Task: estimate the r2SCAN result for tetragonal NiIrSb (space group P4/nmm).
Answer: Ir quadrupolar coupling constant CQ (absolute value) 140 MHz and highest pure quadrupole resonance frequency of iridium 70.0 MHz

Task: estimate the r2SCAN result for monoclinic Sr6ZnIr2O12 (space group C2/m).
Answer: Ir quadrupolar coupling constant CQ (absolute value) 385 MHz and highest pure quadrupole resonance frequency of iridium 198 MHz

Q: What does r2SCAN give for tetragonal Ba5Cu2Ga (space group I4/mcm)?
A: The Ga quadrupolar coupling constant CQ (absolute value) is 1.16 MHz and the highest pure quadrupole resonance frequency of gallium is 0.578 MHz.

Q: What does r2SCAN give for tetragonal Cu2Au4Ga (space group I4/mmm)?
A: The Au quadrupolar coupling constant CQ (absolute value) is 188 MHz and the highest pure quadrupole resonance frequency of gold is 103 MHz.

Q: What does r2SCAN+rVV10 give for SrAu2SiSe4 (space group I222)?
A: The Au quadrupolar coupling constant CQ (absolute value) is 522 MHz, the highest pure quadrupole resonance frequency of gold is 261 MHz, the zz component of the Si electric-field-gradient tensor in its principal axis system is 0.33 ×10²¹ V/m² and the EFG asymmetry (Si) is 0.58.

Q: What does r2SCAN give for LaRhAuGe2 (space group P4/nmm)?
A: The Au quadrupolar coupling constant CQ (absolute value) is 96.9 MHz and the highest pure quadrupole resonance frequency of gold is 48.5 MHz.

Task: estimate the r2SCAN result for trigonal La2Au6Zn (space group P-3m1).
Answer: Au quadrupolar coupling constant CQ (absolute value) 128 MHz, highest pure quadrupole resonance frequency of gold 67.2 MHz, Zn quadrupolar coupling constant CQ (absolute value) 0.217 MHz and highest pure quadrupole resonance frequency of zinc 0.065 MHz

Task: estimate the r2SCAN result for rhombohedral Sc2MgHf (space group R-3m).
Answer: Mg quadrupolar coupling constant CQ (absolute value) 8.74 MHz and highest pure quadrupole resonance frequency of magnesium 2.62 MHz

Q: What does r2SCAN give for hexagonal Ca3IrAl3Si2 (space group P-62m)?
A: The Ir quadrupolar coupling constant CQ (absolute value) is 328 MHz and the highest pure quadrupole resonance frequency of iridium is 164 MHz.

Q: What does r2SCAN give for tetragonal La2RuPt3Si4 (space group P-4m2)?
A: The Ru quadrupolar coupling constant CQ (absolute value) is 42.0 MHz and the highest pure quadrupole resonance frequency of ruthenium is 12.6 MHz.

Task: estimate the r2SCAN result for hexagonal TiAuIn (space group P63/mmc).
Answer: Au quadrupolar coupling constant CQ (absolute value) 241 MHz and highest pure quadrupole resonance frequency of gold 121 MHz

Q: What does r2SCAN give for rhombohedral Gd2AuAl6Si4 (space group R-3m)?
A: The Au quadrupolar coupling constant CQ (absolute value) is 103 MHz and the highest pure quadrupole resonance frequency of gold is 51.3 MHz.